Calculated properties

Formula	Symmetry	Case	Theory	Remark	Net moment [μB/atom]
Mn2VSi	F-43m	-	r2SCAN meta-GGA	doubtful	1.29
V5Mn6Si	Cmmm	-	DFT (PBEsol)	-	0.05
Fe8N	-	film, in (101) orientation,, t ≈ 8 Å, outermost Fe atoms replaced with Mn	r2SCAN meta-GGA	-	2.40
CrRh2	I4_1/amd	-	r2SCAN meta-GGA	doubtful	0.61
Mn2Ge	P6_3/mmc	(10-10) slab, d_slab = 3.6 Å	r2SCAN meta-GGA	-	2.46
GdAl	-	film, in (110) orientation,, t ≈ 8 Å, outermost Al atoms replaced with In	PBEsol+SOC	-	3.75
CrPt5	Cmmm	(010) surface, 17.5 Å film	HSE06 hybrid DFT	-	0.66
RbNdS2	R-3m	-	DFT (PBEsol)	-	0.75
ordered MnCo4Al0.5In2.5	P2/m	-	DFT (PBEsol)	-	0.63
Pr2NBi	P4/nmm	-	HSEsol	-	0.98
KSmS2	R-3m	-	r2SCAN meta-GGA	-	1.25
Co3Zn	P-6m2	(11-20) slab, d_slab = 5.0 Å	r2SCAN meta-GGA	-	1.38
RuCo2Ni2Al5	Amm2	(010) slab, d_slab = 4.0 Å	r2SCAN meta-GGA	-	0.32
FeNi2	Cmcm	(001) slab, d_slab = 5.2 Å	HISS	doubtful: the cells may be in different spin or electronic states, so their differences needn't come from the stated change	1.74
Pu2Pt	Pnma	(010) surface, 8.2 Å film	optPBE-vdW	-	3.83
Fe2Pd3Ni	-	(100) film, about 12 Å thick ({112} on the underlying tetragonal axes), with Ru for the outermost Fe	BLYP	-	1.23
MnAg3S4	I-42m	(100) surface, 14.0 Å film	TASK	-	0.25
Pt3Ni	R-3m	(11-20) slab, d_slab = 5.4 Å	r2SCAN meta-GGA	-	0.58
La2FeGaC	P4/mmm	-	r2SCAN meta-GGA	-	0.28
HfZrVS6	Cm	-	r2SCAN+D3(BJ)-ATM	-	0.11
WMn2Ga	P4/mmm	(110) slab, d_slab = 8.4 Å	DFT (PBEsol)	-	0.60
M-type GdTaO4	C2/c	(110) surface, 14.4 Å film	HSE06 hybrid DFT	-	1.17
MnRh2Ga	Fm-3m	(110) slab, d_slab = 4.2 Å	r2SCAN+rVV10	doubtful	1.15
Co5Ga	C2/m	-	DFT (PBEsol)	-	1.15